NaTe (Pbam, No. 55) by r2SCAN meta-GGA → mass density 4.324 g/cc, mean distance to the closest neighbouring atom 3.055 Å, a 4.824 Å, lattice parameter b 10.82 Å, lattice constant c 4.430 Å, mean bond length between the Na site and its 11 nearest neighbours 3.422 Å
ordered LiBa0.5Ca0.5As (P-3m1, No. 164) by HSE06 hybrid DFT → mass density 4.005 g/cc, mean distance to the closest neighbouring atom 2.826 Å, a 4.529 Å, lattice constant c 7.962 Å, mean bond length between the As site and its 3 nearest neighbours 2.632 Å
TiAl5 (C2/m, No. 12) by r2SCAN meta-GGA → mass density 3.159 g/cc, mean distance to the closest neighbouring atom 2.784 Å, a 5.021 Å, lattice parameter b 8.489 Å, lattice constant c 4.838 Å, lattice parameter β (conventional cell) 111.3 deg
Sn7STe6 (R-3m, No. 166) by r2SCAN meta-GGA → mass density 6.218 g/cc, mean distance to the closest neighbouring atom 3.129 Å, a 4.452 Å, lattice constant c 76.01 Å, mean bond length between the Sn site and its 6 nearest neighbours 3.146 Å
Sr2InO3H (I4mm, No. 107) by r2SCAN meta-GGA → mass density 5.137 g/cc, mean distance to the closest neighbouring atom 2.215 Å, a 4.160 Å, lattice constant c 12.66 Å, mean bond length between the In site and its 5 nearest neighbours 2.099 Å
Ti8Pd (I4/mmm, No. 139) by DFT (PBEsol) → mass density 5.613 g/cc, mean distance to the closest neighbouring atom 2.744 Å, a 9.783 Å, lattice constant c 3.025 Å, avg. 1NN shell distance (Ti site) 2.877 Å
Pb2SnCl6 (R-3m, No. 166) by r2SCAN+rVV10 → mass density 4.582 g/cc, mean distance to the closest neighbouring atom 2.894 Å, a 4.340 Å, lattice constant c 49.70 Å, mean bond length between the Cl site and its 3 nearest neighbours 2.895 Å
MnCr2CuN (P4/mmm, No. 123) by r2SCAN meta-GGA → mass density 6.547 g/cc, mean distance to the closest neighbouring atom 2.111 Å, a 3.881 Å, lattice constant c 3.982 Å, mean bond length between the Cr site and its 2 nearest neighbours 1.940 Å
W2IrNi (Pmm2, No. 25) by r2SCAN meta-GGA → mass density 18.23 g/cc, mean distance to the closest neighbouring atom 2.669 Å, a 2.727 Å, lattice parameter b 4.348 Å, lattice constant c 4.753 Å, mean bond length between the Ir site and its 12 nearest neighbours 2.716 Å
Ba2CdF6 (Immm, No. 71) by r2SCAN meta-GGA → mass density 5.331 g/cc, mean distance to the closest neighbouring atom 2.435 Å, a 4.219 Å, lattice parameter b 5.966 Å, lattice constant c 12.40 Å, mean bond length between the Cd site and its 8 nearest neighbours 2.414 Å
lithium zinc nitride (R3m, No. 160) by r2SCAN meta-GGA → mass density 4.053 g/cc, mean distance to the closest neighbouring atom 1.981 Å, a 2.765 Å, lattice constant c 32.04 Å, mean bond length between the Zn site and its 12 nearest neighbours 2.785 Å; vs observed: LiZnN (antifluorite type, F-43m): density = 4.61 g/cm³
TlAsSe2 (R3m, No. 160) by HSE06 hybrid DFT → mass density 6.979 g/cc, mean distance to the closest neighbouring atom 2.799 Å, a 3.914 Å, lattice constant c 23.53 Å, mean bond length between the Se site and its 3 nearest neighbours 2.709 Å
Li5Ag3 (Cmmm, No. 65) by r2SCAN meta-GGA → mass density 4.646 g/cc, mean distance to the closest neighbouring atom 2.734 Å, a 6.724 Å, lattice parameter b 8.729 Å, lattice constant c 4.364 Å, mean bond length between the Li site and its 12 nearest neighbours 2.867 Å
NbTiSSe3 (P3m1) by r2SCAN+D3(BJ) → mass density 5.288 g/cc, mean distance to the closest neighbouring atom 2.537 Å, a 3.434 Å, lattice constant c 12.60 Å, mean bond length between the Ti site and its 6 nearest neighbours 2.508 Å
ZrPdAg2 (I4/mmm, No. 139) by r2SCAN meta-GGA → mass density 9.803 g/cc, mean distance to the closest neighbouring atom 2.842 Å, a 4.019 Å, lattice constant c 8.669 Å, mean bond length between the Pd site and its 12 nearest neighbours 2.918 Å
Hf4RuCo (I422, No. 97) by r2SCAN meta-GGA → mass density 12.90 g/cc, mean distance to the closest neighbouring atom 2.716 Å, a 6.287 Å, lattice constant c 5.694 Å, mean bond length between the Hf site and its 4 nearest neighbours 2.716 Å
NaClF2 (C2/m, No. 12) by DFT (PBEsol) → mass density 2.380 g/cc, mean distance to the closest neighbouring atom 1.994 Å, a 6.462 Å, lattice parameter b 3.717 Å, lattice constant c 5.772 Å, lattice parameter β (conventional cell) 103.9 deg
Ga2SbBi (I-42d) by r2SCAN meta-GGA → mass density 6.426 g/cc, mean distance to the closest neighbouring atom 2.684 Å, a 6.242 Å, lattice constant c 12.47 Å, mean bond length between the Ga site and its 4 nearest neighbours 2.703 Å
CuHg2InTe4 (I-42m, No. 121) by r2SCAN meta-GGA → mass density 6.890 g/cc, mean distance to the closest neighbouring atom 2.682 Å, a 6.381 Å, lattice constant c 12.90 Å, mean bond length between the Cu site and its 4 nearest neighbours 2.587 Å
Sr2TlInBr5Cl (P1, No. 1) by r2SCAN meta-GGA → mass density 4.037 g/cc, mean distance to the closest neighbouring atom 3.033 Å, a 8.021 Å, lattice parameter b 8.063 Å, lattice constant c 8.133 Å, average distance between Br and its 4 nearest neighbours 3.193 Å
Sc3P2Se (Immm, No. 71) by r2SCAN meta-GGA → mass density 3.961 g/cc, mean distance to the closest neighbouring atom 2.629 Å, a 3.780 Å, lattice parameter b 5.361 Å, lattice constant c 11.41 Å, mean bond length between the P site and its 6 nearest neighbours 2.651 Å
Co2PtPd (P4/mmm, No. 123) by r2SCAN meta-GGA → mass density 13.05 g/cc, mean distance to the closest neighbouring atom 2.651 Å, a 3.797 Å, lattice constant c 3.702 Å, mean bond length between the Co site and its 12 nearest neighbours 2.663 Å
SrCaCuGa (R3m, No. 160) by r2SCAN meta-GGA → mass density 3.513 g/cc, mean distance to the closest neighbouring atom 2.831 Å, a 4.335 Å, lattice constant c 22.74 Å, mean bond length between the Cu site and its 3 nearest neighbours 2.503 Å
In3Cr2NiO6 (C2/m, No. 12) by r2SCAN meta-GGA (remark: not the ground state) → mass density 6.687 g/cc, mean distance to the closest neighbouring atom 2.044 Å, a 5.179 Å, lattice parameter b 8.962 Å, lattice constant c 6.677 Å, lattice parameter β (conventional cell) 104.9 deg